DFT-r2SCAN run on In-Ga-O in the amorphous phase (In:Ga at. ratio 1:1), O atom (bonded to 2 In and 1 Ga; 3.65 Å from the defect) at interstitial H (charge -1; as a hydroxyl; nearest metals Ga at 2.5 Å, In at 2.5 Å, In at 2.7 Å, In at 2.7 Å and In at 2.8 Å) (remark: not checked against measurements; a learned potential made the glass; it may ionize in a larger cell; metals trap two of the electrons, and in HSE06 such forms are almost never as stable as charge +1; includes a lasting rearrangement of the glass; without the cell's charged background, about 0.2 eV higher per unit of positive charge; with the core hole its sign may differ) finished: initial-state O 1s core-level shift (CLS) from the mean O binding energy in the defect-free film = -0.39 eV, O 1s binding energy shift in the initial-state approximation, relative to the same atom without the defect = 0.34 eV
DFT-r2SCAN run on Ga-Zn-O in the amorphous phase (Ga:Zn at. ratio 1:1), O atom (bonded to 2 Ga and 1 Zn; 2.81 Å from the defect) at interstitial H (charge -1; as H on metal; nearest metals Zn at 1.6 Å, Zn at 1.8 Å, Ga at 3.1 Å, Ga at 3.2 Å and Zn at 3.3 Å) (remark: not checked against measurements; a learned potential made the glass; usually not the lowest form at this charge; without the cell's charged background, about 0.2 eV higher per unit of positive charge; with the core hole its sign may differ) finished: initial-state O 1s core-level shift (CLS) from the mean O binding energy in the defect-free film = -0.17 eV, O 1s binding energy shift in the initial-state approximation, relative to the same atom without the defect = -0.24 eV
DFT-r2SCAN run on a-In–Ga–Zn–O with cation ratio In:Ga:Zn = 10:1:1, O atom (bonded to 4 In; 2.82 Å from the defect) at an O vacancy holding one H (charge -1; as H on metal; the missing O was bonded to 4 In; nearest metals In at 1.7 Å, In at 1.9 Å, In at 2.6 Å, In at 2.6 Å and In at 4.0 Å) (remark: not checked against measurements; a learned potential made the glass; it may ionize in a larger cell; metals trap two of the electrons, and in HSE06 such forms are almost never as stable as charge +1; without the cell's charged background, about 0.2 eV higher per unit of positive charge; with the core hole its sign may differ) finished: initial-state O 1s core-level shift (CLS) from the mean O binding energy in the defect-free film = 0.06 eV, O 1s binding energy shift in the initial-state approximation, relative to the same atom without the defect = -0.18 eV
DFT-r2SCAN run on a-In–Ga–Zn–O with cation ratio In:Ga:Zn = 2:1:1, O atom (bonded to 4 In; 2.95 Å from the defect) at an O vacancy holding two H (charge +2; as one H on metal and a hydroxyl; the missing O was bonded to 1 In, 2 Ga and 1 Zn; nearest metals Ga at 1.7 Å, Zn at 2.0 Å, In at 2.2 Å, Ga at 2.9 Å and In at 3.8 Å) (remark: not checked against measurements; a learned potential made the glass; without the cell's charged background, about 0.2 eV higher per unit of positive charge; with the core hole its sign may differ) finished: initial-state O 1s core-level shift (CLS) from the mean O binding energy in the defect-free film = 0.04 eV, O 1s binding energy shift in the initial-state approximation, relative to the same atom without the defect = 0.05 eV
DFT-r2SCAN run on a-In–Ga–Zn–O with cation ratio In:Ga:Zn = 2:1:2, O atom (bonded to 1 In, 1 Ga and 1 Zn; 2.98 Å from the defect) at interstitial H (charge -1; as a hydroxyl; nearest metals In at 2.6 Å, In at 2.7 Å, Ga at 2.7 Å, In at 2.8 Å and In at 3.0 Å) (remark: not checked against measurements; a learned potential made the glass; it may ionize in a larger cell; metals trap two of the electrons, and in HSE06 such forms are almost never as stable as charge +1; includes a lasting rearrangement of the glass; without the cell's charged background, about 0.2 eV higher per unit of positive charge; with the core hole its sign may differ) finished: initial-state O 1s core-level shift (CLS) from the mean O binding energy in the defect-free film = 0.14 eV, O 1s binding energy shift in the initial-state approximation, relative to the same atom without the defect = -0.05 eV
DFT-r2SCAN run on a-In–Ga–Zn–O with cation ratio In:Ga:Zn = 1:1:2, O atom (bonded to 3 In and 1 Ga; 3.63 Å from the defect) at interstitial H (charge +1; as a hydroxyl; nearest metals Ga at 2.5 Å, In at 2.7 Å, Zn at 2.7 Å, Zn at 2.7 Å and Zn at 2.9 Å) (remark: not checked against measurements; a learned potential made the glass; without the cell's charged background, about 0.2 eV higher per unit of positive charge; with the core hole its sign may differ) finished: initial-state O 1s core-level shift (CLS) from the mean O binding energy in the defect-free film = 0.20 eV, O 1s binding energy shift in the initial-state approximation, relative to the same atom without the defect = 0.06 eV
DFT-r2SCAN run on Ga-Zn-O in the amorphous phase (Ga:Zn at. ratio 2:1), O atom (bonded to 2 Ga and 2 Zn; 3.30 Å from the defect) at interstitial H (charge +1; as a hydroxyl; nearest metals Ga at 2.4 Å, Ga at 2.5 Å, Zn at 2.5 Å, Ga at 2.6 Å and Ga at 3.4 Å) (remark: not checked against measurements; a learned potential made the glass; includes a lasting rearrangement of the glass; without the cell's charged background, about 0.2 eV higher per unit of positive charge; with the core hole its sign may differ) finished: initial-state O 1s core-level shift (CLS) from the mean O binding energy in the defect-free film = -0.10 eV, O 1s binding energy shift in the initial-state approximation, relative to the same atom without the defect = 0.04 eV
DFT-r2SCAN run on In-Zn-O in the amorphous phase (In:Zn at. ratio 2:1), O atom (bonded to 4 In; 3.25 Å from the defect) at interstitial H (charge -1; as H on metal; nearest metals In at 1.8 Å, In at 2.0 Å, Zn at 2.9 Å, Zn at 3.1 Å and In at 3.4 Å) (remark: not checked against measurements; a learned potential made the glass; usually not the lowest form at this charge; without the cell's charged background, about 0.2 eV higher per unit of positive charge; with the core hole its sign may differ) finished: initial-state O 1s core-level shift (CLS) from the mean O binding energy in the defect-free film = 0.05 eV, O 1s binding energy shift in the initial-state approximation, relative to the same atom without the defect = -0.21 eV
DFT-r2SCAN run on amorphous In-Ga-Zn oxide (In:Ga:Zn = 1:4:1), O atom (bonded to 3 Ga; to 2 Ga without the defect; 2.74 Å from the defect) at an O vacancy holding one H (charge +1; as H on metal; the missing O was bonded to 3 Ga; nearest metals Ga at 1.7 Å, Ga at 1.9 Å, Ga at 2.4 Å, Ga at 3.6 Å and Ga at 3.8 Å) (remark: not checked against measurements; a learned potential made the glass; without the cell's charged background, about 0.2 eV higher per unit of positive charge; with the core hole its sign may differ) finished: initial-state O 1s core-level shift (CLS) from the mean O binding energy in the defect-free film = 0.35 eV, O 1s binding energy shift in the initial-state approximation, relative to the same atom without the defect = 0.47 eV
DFT-r2SCAN run on a-In–Ga–Zn–O with cation ratio In:Ga:Zn = 3:1:1, O atom (bonded to 3 In and 1 Zn; 2.92 Å from the defect) at interstitial H (charge -1; as H on metal; nearest metals In at 1.9 Å, In at 2.2 Å, Ga at 2.8 Å, Zn at 2.9 Å and In at 2.9 Å) (remark: not checked against measurements; a learned potential made the glass; usually not the lowest form at this charge; without the cell's charged background, about 0.2 eV higher per unit of positive charge; with the core hole its sign may differ) finished: initial-state O 1s core-level shift (CLS) from the mean O binding energy in the defect-free film = 0.19 eV, O 1s binding energy shift in the initial-state approximation, relative to the same atom without the defect = -0.17 eV
DFT-r2SCAN run on a-In–Ga–Zn–O with cation ratio In:Ga:Zn = 3:2:1, O atom (bonded to 4 In; 3.27 Å from the defect) at interstitial H (charge +1; as a hydroxyl; nearest metals Ga at 2.4 Å, In at 2.5 Å, In at 2.8 Å, In at 2.9 Å and In at 3.0 Å) (remark: not checked against measurements; a learned potential made the glass; without the cell's charged background, about 0.2 eV higher per unit of positive charge; with the core hole its sign may differ) finished: initial-state O 1s core-level shift (CLS) from the mean O binding energy in the defect-free film = 0.24 eV, O 1s binding energy shift in the initial-state approximation, relative to the same atom without the defect = 0.09 eV
DFT-r2SCAN run on amorphous InGaZnO4 with a low mass density of 4.75 g cm⁻³, O atom (bonded to 2 In and 1 Zn; 3.14 Å from the defect) at an O vacancy with one H 4.1 Å away (charge +1; as H on metal; the missing O was bonded to 2 Ga and 1 Zn; the metals nearest to the vacant site are Zn at 2.0 Å, Ga at 2.5 Å, Ga at 3.3 Å, In at 3.6 Å and In at 3.7 Å) (remark: not checked against measurements; a learned potential made the glass; includes a lasting rearrangement of the glass; without the cell's charged background, about 0.2 eV higher per unit of positive charge; with the core hole its sign may differ) finished: initial-state O 1s core-level shift (CLS) from the mean O binding energy in the defect-free film = -0.40 eV, O 1s binding energy shift in the initial-state approximation, relative to the same atom without the defect = 0.02 eV
DFT-r2SCAN run on amorphous In-Ga oxide (In:Ga = 1:5), O atom (bonded to 1 In and 2 Ga; 3.90 Å from the defect) at an O vacancy with one H 4.1 Å away (charge +1; as H on metal; the missing O was bonded to 3 Ga; the metals nearest to the vacant site are Ga at 2.2 Å, Ga at 2.6 Å, Ga at 2.9 Å, Ga at 3.1 Å and Ga at 3.1 Å) (remark: not checked against measurements; a learned potential made the glass; without the cell's charged background, about 0.2 eV higher per unit of positive charge; with the core hole its sign may differ) finished: initial-state O 1s core-level shift (CLS) from the mean O binding energy in the defect-free film = 0.34 eV, O 1s binding energy shift in the initial-state approximation, relative to the same atom without the defect = 0.42 eV
DFT-r2SCAN run on In-Zn-O in the amorphous phase (In:Zn at. ratio 1:1), O atom (bonded to 4 Zn; 2.79 Å from the defect) at an O vacancy holding one H (charge +1; as H on metal; the missing O was bonded to 1 In and 2 Zn; nearest metals Zn at 1.8 Å, In at 2.1 Å, Zn at 2.4 Å, Zn at 3.4 Å and Zn at 3.5 Å) (remark: not checked against measurements; a learned potential made the glass; the structure isn't a minimum in HSE06; without the cell's charged background, about 0.2 eV higher per unit of positive charge; with the core hole its sign may differ) finished: initial-state O 1s core-level shift (CLS) from the mean O binding energy in the defect-free film = 0.23 eV, O 1s binding energy shift in the initial-state approximation, relative to the same atom without the defect = 0.24 eV
DFT-r2SCAN run on a-In–Ga–Zn–O with cation ratio In:Ga:Zn = 4:1:1, O atom (bonded to 4 In; to 3 In without the defect; 3.51 Å from the defect) at interstitial H (charge -1; as a hydroxyl; nearest metals Zn at 2.5 Å, In at 2.5 Å, In at 2.7 Å, In at 2.8 Å and In at 3.0 Å) (remark: not checked against measurements; a learned potential made the glass; metals trap two of the electrons, and in HSE06 such forms are almost never as stable as charge +1; includes a lasting rearrangement of the glass; without the cell's charged background, about 0.2 eV higher per unit of positive charge; with the core hole its sign may differ) finished: initial-state O 1s core-level shift (CLS) from the mean O binding energy in the defect-free film = -0.10 eV, O 1s binding energy shift in the initial-state approximation, relative to the same atom without the defect = 0.15 eV
DFT-r2SCAN run on amorphous In-Ga-Zn oxide (In:Ga:Zn = 1:3:2), O atom (bonded to 2 Ga and 1 Zn; 3.43 Å from the defect) at an O vacancy holding one H (charge -1; as H on metal; the missing O was bonded to 2 In, 1 Ga and 1 Zn; nearest metals Ga at 2.1 Å, In at 2.2 Å, Zn at 2.2 Å, In at 2.4 Å and Zn at 3.2 Å) (remark: not checked against measurements; a learned potential made the glass; it may ionize in a larger cell; metals trap two of the electrons, and in HSE06 such forms are almost never as stable as charge +1; without the cell's charged background, about 0.2 eV higher per unit of positive charge; with the core hole its sign may differ) finished: initial-state O 1s core-level shift (CLS) from the mean O binding energy in the defect-free film = -0.03 eV, O 1s binding energy shift in the initial-state approximation, relative to the same atom without the defect = -0.35 eV